{"formula": "adsorbate-free Rh (111) facet", "case": "surface Rh atom (bonded to 9 Rh, and to S of the adsorbate; 0.1 Å above the adsorbate-free surface's top heavy atom) beside reacted thiophene (rearranged), adsorbed at a surface density of 1.01 × 10¹⁴ per cm²", "xc": "r2SCAN ΔSCF on r2SCAN+rVV10 geometries", "remark": "its lab check passed, but had no case like this; other products may be lower", "core-level Rh 3d5/2 binding energy (from the Fermi level, calibrated to one measured line) [eV]": 307.14, "core-level Rh 3d5/2 binding-energy shift (relative to the substrate's own line) [eV]": -0.08, "initial-state part of the Rh 3d5/2 shift (relative to the substrate's own line) [eV]": -0.27, "final-state (screening) part of the Rh 3d5/2 shift (relative to the substrate's own line) [eV]": 0.19}